Simulation summary

crystal, theory, length of the reacting Ta–F bond in the first reactant [Å], Mayer bond order (MBO) of the reactive Ta–F bond in the first reactant, Ta Hirshfeld charge (first reactant) [e], H–H distance of the second reactant's reacting bond [Å], MBO(H–H) for the reacting bond in the second reactant
protolytic elimination of HF from TaH2F3 + H2 to form TaH3F2 in the gas phase, ωB97X-D3(BJ), 1.87, 1.06, 0.84, 0.76, 1.00